compound; space group; system; method; remark; result
rhombohedral LaAlO3; R-3c; Hf on Al's site next to a vacancy of O, in its lowest form at each charge; DFT (r2SCAN); "rough, as the host's stress is far from linear; the supercell may bias an open shell's anisotropy; not checked against measurements"; "slope of the defect formation energy versus biaxial strain in the (001) plane (tensile positive) for charge state 0 -252 meV/%; strain sensitivity of the defect formation energy under [100] uniaxial tensile stress, signed minimum over orientations (q = 0) -79 meV/%; strain sensitivity of the defect formation energy under [100] uniaxial tensile stress, signed maximum over orientations (q = 0) -16 meV/%"
monoclinic hafnium dioxide; P2_1/c; In incorporated on the Hf sublattice neighboring Ti incorporated on the Hf sublattice (In_Hf–Ti_Hf), in its lowest form at each charge; DFT (r2SCAN); "the pair may not be bound; the supercell may bias an open shell's anisotropy; not checked against measurements"; "change in formation energy per unit tensile biaxial strain in the (001) plane for charge state -2 with the Fermi level at the valence band maximum -60 meV/%; strain derivative of the defect formation energy under uniaxial tension along [100], charge state -2, Fermi level at the VBM -89 meV/%"
alpha-aluminium oxide; R-3c; Zn incorporated on the Al sublattice neighboring Zr incorporated on the Al sublattice (Zn_Al–Zr_Al), in its lowest form at each charge; DD-r2SCAN; "the supercell may bias an open shell's anisotropy; not checked against measurements"; "change in formation energy per unit tensile biaxial strain in the (001) plane for charge state +1 with the Fermi level at the valence band maximum -399 meV/%; dE_f/dε for uniaxial stress ∥ [100] (ε > 0 in tension, q = +1, E_F = E_VBM, min. over orientations) -151 meV/%; formation energy change per unit tensile strain under [100] uniaxial stress, highest value over orientations, q = +1, E_F at the valence band maximum -131 meV/%"
MgO; Fm-3m; Ti on Mg's site next to a vacancy of Mg, in its lowest form at each charge; hybrid DFT (HSE06); "the supercell may bias an open shell's anisotropy; not checked against measurements"; "minimum dE_f/dε over defect orientations for biaxial tensile strain in the (001) plane, q = -2, E_F at the VBM -128 meV/%; (dE_f/dε_∥)_max over orientations, (001) biaxial strain, tension positive, q = -2, E_F = E_VBM -86 meV/%; dE_f/dε for uniaxial stress ∥ [110] (ε > 0 in tension, q = -2, E_F = E_VBM, min. over orientations) -61 meV/%; formation energy change per unit tensile strain under [110] uniaxial stress, highest value over orientations, q = -2, E_F at the valence band maximum -35 meV/%"
bixbyite indium sesquioxide; -; Ag incorporated on the In sublattice (Ag_In), in its lowest form at each charge; DD-r2SCAN; "the supercell may bias an open shell's anisotropy; not checked against measurements"; "minimum dE_f/dε over defect orientations for biaxial tensile strain in the (001) plane, q = +1, E_F at the VBM -5 meV/%; (dE_f/dε_∥)_max over orientations, (001) biaxial strain, tension positive, q = +1, E_F = E_VBM 46 meV/%; dE_f/dε for uniaxial stress ∥ [110] (ε > 0 in tension, q = +1, E_F = E_VBM, min. over orientations) -14 meV/%; formation energy change per unit tensile strain under [110] uniaxial stress, highest value over orientations, q = +1, E_F at the valence band maximum 46 meV/%"
beta-Ga2O3; C2/m; Be on Ga's site next to Si on Ga's site, in its lowest form at each charge; hybrid DFT (HSE06); "the supercell may bias an open shell's anisotropy; not checked against measurements"; "change in formation energy per unit tensile biaxial strain in the (001) plane for charge state +1 with the Fermi level at the valence band maximum 205 meV/%; strain derivative of the defect formation energy under uniaxial tension along [100], charge state +1, Fermi level at the VBM 37 meV/%"
β-trisilicon tetranitride; -; C incorporated on the N sublattice neighboring Mg incorporated on the Si sublattice (C_N–Mg_Si), in its lowest form at each charge; DFT (r2SCAN); "the pair may not be bound; the supercell may bias an open shell's anisotropy; not checked against measurements"; "change in formation energy per unit tensile biaxial strain in the (001) plane for charge state -2 with the Fermi level at the valence band maximum -263 meV/%; dE_f/dε for uniaxial stress ∥ [100] (ε > 0 in tension, q = -2, E_F = E_VBM, min. over orientations) -117 meV/%; formation energy change per unit tensile strain under [100] uniaxial stress, highest value over orientations, q = -2, E_F at the valence band maximum -38 meV/%"
monoclinic zirconium oxide; -; Ti incorporated on the Zr sublattice neighboring a vacancy on the O sublattice (Ti_Zr–V_O), in its lowest form at each charge; DFT (r2SCAN); "the supercell may bias an open shell's anisotropy; not checked against measurements"; "change in formation energy per unit tensile biaxial strain in the (001) plane for charge state +1 with the Fermi level at the valence band maximum 96 meV/%; strain derivative of the defect formation energy under uniaxial tension along [100], charge state +1, Fermi level at the VBM 39 meV/%"